Simulation summary

At the rev-vdW-DF2 level, the splitting of surface-bound Ta(NH$_2$)(HF) into surface-bound Ta(NH$_2$) and HF on the nitrogen-terminated (10$\bar{1}$1) face of the epsilon phase of TaN (remark: freeing the products takes more than this barrier; a reactant or product has no intact minimum) shows a r(Ta···F) of the scissile bond in the transition structure of 3.46 Å, a ν‡ (magnitude of the imaginary frequency, fixed slab) of 60 cm-1, a q$_{Bader}$(ads) at the TS of 0.55 e and a ZPVE correction to the forward barrier height of 0.00 eV.

At the rev-vdW-DF2 level, cleavage of fluorine from surface-bound TaF$_5$, with TaF$_4$ and F both staying adsorbed, on Al$_3$Ta(110) terminated by aluminum shows a r(Ta···F) of the scissile bond in the transition structure of 2.45 Å, a ν‡ (magnitude of the imaginary frequency, fixed slab) of 73 cm-1, a q$_{Bader}$(ads) at the TS of -2.33 e and a ZPVE correction to the forward barrier height of -0.02 eV.